Calculated properties

When barium diazide (P21/m, No. 11) is calculated with HSE06 hybrid DFT, the calculated minimum direct energy gap is 5.12 eV, the ρ_calc is 3.18 g/cm^3 and the energy above the convex hull of competing phases is 103 meV per atom. Measurements on it find a density of 3.22 g/cm³.
When KClF2 (P4/mmm) is calculated with HSE06 hybrid DFT, the static relative permittivity is 23.4.
We ran r2SCAN meta-GGA on ZnBe4S5 (Cm, No. 8) and found that its magnetic moment per atom is 0.00 Bohr magnetons per atom.
When La3Rh4Ge16 (I4/mmm) is calculated with r2SCAN meta-GGA, the formation enthalpy is -0.45 eV/atom.